Calculations on a Li atom occupying a Hg lattice site in Ag2GeHgS2Se2 [C2, No. 5] with the study of a defect (r²SCAN+rVV10, against HSE06's band edges) yield a defect's formation energy in mid-gap, under the growth that favours it of 0.38 eV.

With DFT (r2SCAN), we obtain for Au5CaLi (110) [I-4m2, No. 119] (remark: on the CaAu2 side of (110), next to Au) a barrier to splitting adsorbed H2 in r2SCAN of 0.76 eV, a barrier to splitting gaseous H2 in r2SCAN of 0.65 eV, an energy of H2's fragments side by side in r2SCAN of 0.04 eV and a transition-state energy for splitting H2 in r2SCAN of 0.65 eV.

Calculations on Fe3GeMn2 (10-11) [P6_3/mmc, No. 194] with DFT (r2SCAN) yield a surface energy of 1.76 J/m².

Calculations on Ni5S8 [F-43m, No. 216] with DFT (r2SCAN) (remark: the magnetic order is undecided) yield a largest atomic moment of 0.18 μB, a magnetisation of 0.00 T, a size of the spin polarisation at Fermi level of 8 % and a lead of parallel spins over the best other order of 2 meV per magnetic atom.

With DFT (PBEsol), we obtain for Fe8Hf3Mg [R3m, No. 160] a largest atomic moment of 1.72 μB, a magnetisation of 0.84 T, a size of the spin polarisation at Fermi level of 24 % and a lead of parallel spins over the best other order of 41 meV per magnetic atom.

With r²SCAN+rVV10, we obtain for Al2O7SiSr2 [P2_1, No. 4] a magnetic moment of 0.00 μB per atom.

With DFT (r2SCAN), we obtain for NaO8S2Y [I-4, No. 82] a volume of 10.9 Å³ per atom.

Calculations on GaMn2Pt5 (010) [Pbam, No. 55] with DFT (r2SCAN) yield a surface energy of 1.89 J/m².

Calculations on cubic OSZr with r²SCAN+rVV10 yield a shear modulus of 59 GPa and a Young's modulus of 157 GPa.

Calculations on CdN2Si (100) [Pna2_1, No. 33] with r²SCAN+rVV10 yield a semilocal electron affinity of 3.59 eV and a semilocal ionisation energy of 5.59 eV.

Calculations on Co2Ga2Hf4In3 [C2/m, No. 12] with DFT (r2SCAN) yield a shear modulus of 45 GPa and a Young's modulus of 119 GPa.

With DFT (r2SCAN), we obtain for Er2O9Se3 [P-1, No. 2] (remark: 4f moments left out) a magnetic moment of 0.00 μB per atom.